Calculated properties

We ran r2SCAN on a thin (11-20)-oriented layer of MoTiC (~8 Å thick, outermost Ti replaced by Zr) and found that its theoretical VBM–CBM gap is 0.00 eV. When a (100) slab of AlCu₃Ti₂ (No. 65) (4.1 Å thick film) is calculated with PBEsol, the workfunction is 4.44 eV. When a sheet of Ca2HgI4 (R-3m) (1 layer) is calculated with LDA, the electron affinity is 3.23 eV. We ran r2SCAN on Na substituting for Zr (14-fold site) in Ga₄Zr₅ (No. 193) (1-in-20 replacement) and found that its substitution energy is 1.99 eV.